DFT results

PBE0-D3(BJ) run on gas-phase reaction TeHBr → TeH + Br finished: Te-Br internuclear distance to the outgoing ligand in the undissociated reactant = 2.485 Å, total WMBO to the leaving ligand = 0.95, relaxed bond stiffness (inverse compliance) of the bond being cleaved = 205 N/m, net Bader charge on the leaving group in the reactant = -0.35 e, vertical electronic dissociation energy (unrelaxed fragments) = 246 kJ mol⁻¹